According to r2SCAN, the (01-15) surface of BiInTe (space group P-3m1) has a surface energy of 0.3 J/m2. At the r2SCAN level, LaNiIn₄ (150) (space group Cmcm) (no spin) shows a work function of 3.9 eV. According to Meep, on r²SCAN+U+rVV10 with the gap of HSE06, Mn3Fe4V6O24 (space group P-1) has a wire-grid extinction ratio at 365 nm of 3.5 dB and a wire-grid transmittance at 365 nm of 89 %. According to r²SCAN, from the elastic constants, CsYHgSe3 (space group Cmcm) has a longitudinal sound speed of a polycrystal of 2.85 km/s, a shear sound speed of a polycrystal of 1.67 km/s and a Debye temperature from the elastic constants of 169 K. According to HSE06, Cu₂HgSnSe₂S₂ (space group C2) has a calculated least direct gap of 0.59 eV, a density of 5.98 g/cm³ and an energy above competing phases of 4 meV/atom. According to r²SCAN+rVV10, KBa₂O (001) (space group Cmme) has a surface energy of 0.2 J/m2. According to r²SCAN+rVV10, a (0001)-oriented surface of BaGa₁₂O₁₉ (barium hexagallate) (space group P6₃/mmc) (remark: may be polar) has a surface energy of 1.5 J/m2. At the r²SCAN+rVV10 level, Li₁₂Mg₆Ga (space group R-3) shows a bulk modulus of 21 GPa. According to r²SCAN's bands fitted to HSE06's (with spin-orbit coupling), Mo₂SBr₂ (space group Cmcm) has a band gap of the bands used, in HSE06 with spin-orbit coupling of 1.79 eV. According to r2SCAN, RuSn (space group P2₁3) has a formation energy of 0.0 eV/atom. At the HSE06, on the structure from r²SCAN+rVV10 level, CuIn₂AsS₂ (space group I-4m2) shows an electronic permittivity in HSE06 of 8.49. According to r²SCAN+rVV10, the (001) surface of KGaSb4 (space group Pnma) has a surface energy of 0.5 J/m2. According to Boltzmann equation in r²SCAN, MgGa2GeN4 (space group I-42m) has a share of the lattice thermal conductivity that is tunnelling between modes at 300 K by the Boltzmann equation in r2SCAN of 0.14 %, a ratio of the best direction's lattice thermal conductivity to the worst's at 300 K by the Boltzmann equation in r2SCAN of 1.01, a lattice thermal conductivity in its worst direction at 300 K by the Boltzmann equation in r2SCAN of 89.07 W/(m K), a mean width of the phonons, as a share of their frequency, at 300 K by the Boltzmann equation in r2SCAN of 0.41 % and a mean lattice thermal conductivity in r2SCAN at 300 K of 89.2 W/(m K). At the r²SCAN+rVV10 level, PrP₂ (praseodymium diphosphide) (space group P2₁/c) shows a formation energy of -1.2 eV/atom. At the HSE06 with spin-orbit coupling where it matters, at 300 K level, ZnAlSbTe (space group R3m) shows a density-of-states mass of the holes in HSE06 of 0.40 mₑ. At the HSE06 level, MgZnTeSe (space group Pca2₁) shows a calculated band gap of 2.8 eV. According to r2SCAN, HfTi₂N (space group C2/m) has a formation energy of -1.0 eV/atom. At the strained cells' levels (r²SCAN, without spin-orbit coupling) level, half-Heusler TiPdSn shows a holes' deformation potential of 0.8 eV. According to HSE06, Ag2HgGeTe2Se2 (space group C2) has a calculated least direct gap of 0.69 eV. At the r2SCAN level, ScFe₄Al₈ (space group I4/mmm) shows a shear modulus of 90 GPa and a Young's modulus of 218 GPa. According to HSE06, Na₂MgSiO₄ (space group Pc) has a calculated least direct gap of 5.75 eV. According to r2SCAN, Zr₂SnN (20-21) (space group P6₃/mmc) has a surface energy of 1.4 J/m2. According to r2SCAN, Mn₃Ir (10-10) (space group P6₃/mmc) has a work function of 4.3 eV. At the HSE06 level, Ba₃Sc₂O₆ (space group I4/mmm) shows a calculated least direct gap of 3.43 eV, a density of 5.41 g/cm³ and an energy above competing phases of -12 meV/atom. According to PBEsol, LiRuIn₂ (space group Fm-3m) has a shear modulus of 46 GPa and a Young's modulus of 122 GPa. According to r2SCAN, Mg3Ga (space group Pm-3m) has a resistivity at 300 K of a square wire 8 nm wide in r2SCAN, with any correction for spin-orbit coupling of 18.7 μΩ cm, a Drude lifetime of the electrons at 300 K in r2SCAN, with any correction for spin-orbit coupling of 9.9 fs, a phonon-limited resistivity at 77 K by Ziman's formula in r2SCAN, with any correction for spin-orbit coupling of 1.44 μΩ cm, a plasma energy in r2SCAN, with any correction for spin-orbit coupling of 7.81 eV, a rise of the phonon-limited resistivity with temperature at 300 K in r2SCAN, with any correction for spin-orbit coupling of 0.356 % per K and a ratio of the highest to the lowest resistivity by direction of 1.00. According to Boltzmann equation in r²SCAN, with Cu's mass set to 6.9, CuTaO₃ (space group R-3c) (temperature: 300, mass of: Cu, mass: 6.9) has a mean lattice thermal conductivity at 300 K by the Boltzmann equation in r2SCAN, with one element's mass changed of 6.73 W/(m K), a lattice thermal conductivity in its best direction at 300 K by the Boltzmann equation in r2SCAN, with one element's mass changed of 7.33 W/(m K), a lattice thermal conductivity in its worst direction at 300 K by the Boltzmann equation in r2SCAN, with one element's mass changed of 6.44 W/(m K), a ratio of the best direction's lattice thermal conductivity to the worst's at 300 K by the Boltzmann equation in r2SCAN, with one element's mass changed of 1.14, a mean lattice thermal conductivity with one isotope of each element at 300 K by the Boltzmann equation in r2SCAN, with one element's mass changed of 6.74 W/(m K) and a mean width of the phonons, as a share of their frequency, at 300 K by the Boltzmann equation in r2SCAN, with one element's mass changed of 4.53 %. At the r²SCAN+rVV10 level, Sr₂Ca₃Bi₄ (11-3) (space group P2₁/c) shows a work function of 3.5 eV. At the r2SCAN level, LiMn₃O₆ (space group C2/c) shows a formation energy of -2.1 eV/atom. According to r2SCAN, Gd6NiTe2 (space group P-62m) (remark: without scattering by electrons or spins; metallic, and in good metals electrons carry most of the heat; the lattice part leaves out scattering by electrons, so may be too high) has a lattice thermal conductivity along a at 300 K by the Boltzmann equation in r2SCAN of 2.02 W/(m K), a lattice thermal conductivity along b at 300 K by the Boltzmann equation in r2SCAN of 2.02 W/(m K), a lattice thermal conductivity along c at 300 K by the Boltzmann equation in r2SCAN of 2.88 W/(m K), a mean lattice thermal conductivity with one isotope of each element at 300 K by the Boltzmann equation in r2SCAN of 2.34 W/(m K) and a lattice thermal conductivity in its best direction at 300 K by the Boltzmann equation in r2SCAN of 2.88 W/(m K). At the HSE06+D3 level, ScGeSe3 (space group Cmc21) shows a density of 5.21 g/cm³ and an energy above competing phases of 101 meV/atom. At the r2SCAN level, MgZn₃O₄ (space group Cm) shows a density of 4.98 g/cm³ and an energy above competing phases of 26 meV/atom.